Q: What does DFT-r2SCAN give for the (110) surface of Mg3ZnO4 [P4/mmm] (6.3 Å film)?
A: The electron affinity χ is 2.00 eV.

Q: What does DFT-PBE give for a neutral vacant Cd site in CdSiN2 [R3m] (28-atom cell)?
A: The mean outward relaxation of the nearest neighbours around the defect is -0.106 Å and the maximum atomic displacement in the host lattice is 0.221 Å.